{"formula": "Al(C2H5)3Cl* → Al(C2H5)3* + Cl* on Al/Cu-terminated η2-CuAl(001) (axes b < c < a)", "xc": "RPBE//rev-vdW-DF2", "remark": "this method puts whole depositions too far uphill", "energy change of the surface reaction, each species adsorbed on its own [eV]": -0.11}
{"formula": "dissociation of adsorbed HI into adsorbed H and I on Si-terminated CoSi2(111)", "xc": "r2SCAN+rVV10//rev-vdW-DF2", "remark": "not checked against measurements", "energy change of the surface reaction, each species adsorbed on its own [eV]": -1.77}